Compound & Symmetry & Method & Remark & Result \\
\hline
cubic La$_{6}$CBi$_{2}$ & Fm$\bar{3}$m, #225 & r²SCAN+rVV10 & - & principal component of the electric field gradient at the lanthanum site -11.3 ×10²¹ V/m²; La quadrupolar coupling constant C$_{Q}$ (absolute value) 56.3 MHz; highest La NQR frequency 12.1 MHz \\
hexagonal HfS$_{2}$ & P6$_{3}$/mmc, #194 & r²SCAN with spin–orbit coupling & The undoped crystal's own electrons and holes change the coefficient by 10 μV/K or more up to 10¹⁸ per cm³ at 900 K, and the second set's often at heavier doping and lower temperature too. Those values hang on the gap, and on giving electrons and holes the same relaxation time. r2SCAN usually makes a gap too narrow. HSE06 gives these bands a gap of 1.82 eV & intrinsic carrier density at 600 K 4.5e+14 per cm³ \\
NbAs(001) (I4$_{1}$md) contact on SrS(100) (Fm$\bar{3}$m) & - & r²SCAN+rVV10 with HSE06 band edges & this method failed a lab check: a barrier's change between two metals on one substrate & electron barrier height 2.17 eV; hole barrier height 1.25 eV \\
orthorhombic Y$_{5}$Mn$_{2}$Te$_{2}$ & Cmcm, #63 & r²SCAN+rVV10 & - & principal component of the electric field gradient at the tellurium site 7.36 ×10²¹ V/m²; η$_{Q}$(Te) 0.66 \\